Computed values

crystal & space group & case & theory & remark & result \\
\hline
amorphous indium gallium zinc oxide with an atomic ratio of In:Ga:Zn = 2:2:1 & - & O atom (neighbours Ga at 1.80 Å (which has 4 O), Ga at 1.80 Å (4 O); 2.92 Å from the defect) at interstitial H (charge -1; as H on metal; nearest metals Ga at 1.7 Å, Zn at 1.8 Å, Zn at 2.7 Å, Ga at 3.0 Å and Ga at 3.1 Å) & HSE06 on r²SCAN geometries & such values missed their lab check; a learned potential made the glass; usually not the lowest form at this charge; the sign means little, as η is near 1 & ¹⁷O quadrupolar coupling constant C_Q 5.50 MHz; asymmetry parameter η of the electric field gradient tensor 0.96 \\
amorphous In-Ga-Zn oxide (In:Ga:Zn = 1:2:1) & - & Ga atom (bonded to 4 O; 3.54 Å from the defect) at an O vacancy (charge 0; the missing O was bonded to 1 In and 2 Ga; nearest metals In at 1.6 Å, Ga at 1.7 Å, Ga at 2.1 Å, Ga at 3.5 Å and Ga at 3.7 Å) & LAK on r²SCAN geometries & such values missed their lab check; a learned potential made the glass & C_Q (e²qQ/h) of ⁷¹Ga 16.0 MHz \\
zinc blende ZnO co-doped with 25% Li and 25% Sc on the cation sites & - & stress-free, one quasi-random Zn24Li12Sc12O48 cell & r²SCAN+rVV10 & - & mean q$_B$(Zn) 1.25 e; mean q$_B$(Sc) 2.00 e; mean q$_B$(Li) 0.89 e; mean q$_B$(O) -1.35 e \\
tetragonal lead titanate & - & N interstitial & r²SCAN & this charge state isn't settled & nearest-neighbour distance d$_{NN}$ of N (neighbour: O), charge +3 1.28 angstrom; nearest-neighbour distance d$_{NN}$ of N (neighbour: O), charge 0 1.34 angstrom; nearest-neighbour distance d$_{NN}$ of N (neighbour: O), charge -1 1.43 angstrom; nearest-neighbour distance d$_{NN}$ of N (neighbour: Ti), charge -3 1.90 angstrom \\
Ca2Pt2Cd & Immm & r2SCAN structure, axes a < b < c & r²SCAN with spin–orbit coupling + Boltzmann transport with a constant mean free path & not checked against measurements & transverse orbital magnetoresistance ratio averaged over three axes for field times mean free path of 100 T nm 0.68 %; transverse orbital magnetoresistance ratio averaged over three axes for field times mean free path of 1000 T nm 25 %; longitudinal orbital MR (three-axis average, field × mean free path = 100 T nm) 0.17 %; longitudinal orbital MR (three-axis average, field × mean free path = 1000 T nm) 6.0 % \\
amorphous indium gallium zinc oxide with an atomic ratio of In:Ga:Zn = 1:1:2 & - & hydroxyl's O at an O vacancy holding two H (charge +2) & HSE06 ΔSCF on r²SCAN geometries & a learned potential made the glass; without the cell's charged background, about 0.2 eV higher per unit of positive charge; some sites include a lasting rearrangement of the glass & O 1s ⟨ΔE$_b$⟩ over 5 sites (zero at the mean O binding energy of the film without defects) 1.72 eV; E$_b$(O 1s, lowest of 5 sites) − E$_b$(O 1s, defect-free film mean) 1.30 eV; highest O 1s core-level shift among 5 sites, relative to the mean O 1s binding energy of the defect-free film 2.05 eV \\
NiAl (nickel monoaluminide) & Pm$\bar{3}$m & N interstitial & r²SCAN & not checked against measurements & relative formation energy of N (most stable site = 0) under extreme Ni-rich conditions, at which a native defect forms at no energy cost 0.00 eV; relative formation energy of N (most stable site = 0) under extreme Al-rich conditions, at which a native defect forms at no energy cost 1.00 eV; defect formation energy relative to the lowest-energy N site, with chemical potentials halfway between their extremes 0.49 eV \\
gas-phase dissociation Me2S⁺ → SMe + CH3⁺ & - & parent molecule: dimethyl sulfide & ωB97M-V//ωB97X-D3(BJ) & not checked against measurements & E$_{diss}$ at 0 K 4.28 eV \\
amorphous indium gallium oxide (In:Ga = 1:5 in atomic ratio) with interstitial oxygen & - & at a site where it rests at charge 0 as a peroxide ion, with O bonded to Ga at 1.97 Å, Ga at 2.01 Å, and O bonded to Ga at 1.92 Å, Ga at 2.02 Å & HSE & a learned potential made the glass; not checked against measurements, and a related check on crystals missed; a single hole may be bound too weakly; one site in one model & correlation energy U -1.41 eV \\
amorphous InGaZnO4 of low density (5.24 g/cm³) & - & O atom (neighbours Ga at 1.82 Å (which has 3 O), Zn at 2.05 Å (4 O), Zn at 2.15 Å (4 O), In at 2.53 Å (5 O); 2.06 Å from the defect) at an O vacancy (charge +1; the missing O was bonded to 2 Ga and 1 Zn; nearest metals Ga at 1.6 Å, Ga at 1.8 Å, Zn at 2.0 Å, Zn at 3.1 Å and Ga at 3.7 Å) & r²SCAN & not checked against measurements; a learned potential made the glass; this form is never the stable one in HSE06 & isotropic ¹⁷O hyperfine constant a$_{iso}$ -37.3 MHz; smallest-magnitude principal value of the ¹⁷O hyperfine tensor -21.2 MHz; intermediate-magnitude principal value of the ¹⁷O hyperfine tensor -21.3 MHz; oxygen-17 principal hyperfine parameter A of largest magnitude -69.5 MHz \\
third saddle point along the reaction path for Si–O bond rupture by H$_2$SO$_4$ in water-solvated Si(OSiH$_3$)F$_2$-OSiH$_3$ (cluster model for SiO$_2$) & - & 3 further explicit waters, etchant at 1 mol/L, its parts already together, associative path; at this point: Si-O breaks and H transfer & B3LYP-D4/C-PCM & - & interatomic distance r(Si-O) for the bond to the departing group 2.048 angstrom; unsigned wavenumber of the imaginary mode 381 cm-1 \\
Si-terminated IrSi(011) with one Si atom in the surface plane replaced by Ga & - & axes b < a < c & RPBE on rescaled rev-vdW-DF2 geometries & the same calculation in rev-vdW-DF2 missed its lab check on pure metals & E$_{subst}$ for Ga replacing Si, with μ(Ga) = E(GaH$_3$, gas) − (3/2)E(H$_2$, gas) and μ(Si) = E(solid Si) per atom -0.86 eV; segregation energy E$_{seg}$ with respect to the same type of site at a depth of 4.5 Å (negative if this site is favoured) -0.65 eV \\
GaN (gallium nitride) & - & Si replacing Ga, in its lowest form at each charge & DD-r²SCAN & not checked against measurements & lowest eigenvalue of the elastic dipole tensor in charge state +1, with the Fermi level at the VBM (positive for lattice expansion) -8.3 eV; intermediate principal double-force moment of the defect (elastic dipole, positive = expansive), charge +1, Fermi level at the top of the valence band -5.5 eV; largest principal value of the elastic dipole tensor in charge state +1 with the Fermi level at the VBM (positive for lattice expansion) -5.5 eV \\
gas-phase reaction BiEt3 → BiHEt2 + C2H4 & - & - & CCSD(T)//PBE0-D3(BJ) & not checked against measurements & reaction enthalpy at 298 K 104.5 kJ mol⁻¹ \\
HfCl$_4$ adsorbed on monolayer MoS$_2$ (freestanding) & - & coverage 0.72 per nm², intact & HSE06-D3//r²SCAN+rVV10 & not checked against measurements & adsorption energy E$_{ads}$ (negative = exothermic) -0.76 eV \\
dissociative electron attachment to gas-phase SiH$_3$Br yielding SiH$_3$⁻ + Br & - & - & PBE0-D3(BJ)//ωB97X-D3(BJ) & not checked against measurements & thermochemical threshold at 0 K 2.54 eV \\
Si(OEt)4 adsorbed on bare Si(100), with buckled dimers (p(2×2)) & - & coverage 0.85 per nm², intact & HSE06-D3//r²SCAN+rVV10 & the same calculation in r2SCAN+rVV10 missed its lab check; at best metastable, as a reacted form is lower in r2SCAN+rVV10 & adsorption energy E$_{ads}$ (negative = exothermic) -1.82 eV \\
monoclinic zirconia & P2$_1$/c & F–H defect pair (F$_{\mathrm{i}}$–H$_{\mathrm{i}}$), charge 0, atom: F with 3 Zr at 2.14 to 2.42 Å and 6 O at 2.27 to 2.63 Å, part of the defect & PBEsol ΔSCF on r²SCAN geometries & such values missed their lab check, which had only other elements & F 1s BE shift referenced to the fluorine-on-oxygen defect with charge +1 -1.57 eV \\
TiSi (titanium monosilicide) & Pnma & freestanding 0.56-nm-diameter nanowire oriented along the [010] direction, 6 atoms per repeat, as Ti3Si3 & PBEsol on rescaled r²SCAN geometries & this method missed its lab check on elements' work functions & work function Φ 4.00 eV \\
Y11Ni4In9 & Cmmm & r2SCAN structure, axes c < a < b & LAK & - & G/A (ballistic) across (001) 0.397 ×10¹⁵ S/m²; G/A (ballistic) across (100) 0.184 ×10¹⁵ S/m²; G/A (ballistic) across (010) 0.151 ×10¹⁵ S/m²; G/A (ballistic) across (110) 0.180 ×10¹⁵ S/m²; G/A (ballistic) across (101) 0.391 ×10¹⁵ S/m²; G/A (ballistic) across (011) 0.394 ×10¹⁵ S/m² \\
gaseous Te(vinyl)2 & - & name: divinyltellurium & ωB97X-D3(BJ) & - & net atomic charge of tellurium in the Hirshfeld scheme 0.14 e; least positive Hirshfeld charge on one vinyl ligand -0.09 e; most positive Hirshfeld charge on one vinyl ligand -0.06 e \\
OH-terminated amorphous SiO$_2$ (4.1 OH nm⁻²) & - & reaction O-H* + Zr(NMe2)4 → O-Zr(NMe2)3* + HNMe2 (Zr(NMe2)4 = tetrakis(dimethylamido)zirconium) at a full inhibitor layer of acetic acid (bound by AcOH + OH* → C2H3O2* + H2O; 3.4 per nm²), less one molecule per cell,, 1.45 nm² cell & optB88-vdW//r²SCAN+rVV10 & not checked against measurements; from a constrained structure, not a true saddle; one patch of a glass that a learned potential made; the slab has a lower form & transition-state energy relative to the separated reactants -1.23 eV; reaction barrier from the adsorbed state -0.04 eV \\
interstitial Ru in amorphous Ta$_2$O$_5$ & - & Fermi level at mid-gap & DD-PBE0 on r²SCAN geometries & not checked against measurements; a learned potential made the glass & lowest-energy charge state 3 e \\
amorphous In-Ga mixed oxide with a molar In-to-Ga ratio of 1:1 & - & Ga atom (neighbours O at 1.81, 1.84 and 1.92 Å; H at 1.60 Å; nearest metal Ga at 2.93 Å; 1.6 Å from the defect) at an O vacancy holding two H (charge 0; as two H on metals; the missing O was bonded to 1 In and 2 Ga; nearest metals Ga at 1.8 Å, In at 2.1 Å, Ga at 2.9 Å, Ga at 3.0 Å and Ga at 3.3 Å) & r²SCAN & not checked against measurements; a learned potential made the glass; includes a lasting rearrangement of the glass; with the core hole its sign may differ & Ga 1s XPS binding energy shift (initial-state approximation) referenced to the mean of all Ga sites in the defect-free film -0.07 eV; change in the atom's initial-state Ga 1s binding energy on introducing the defect 0.20 eV \\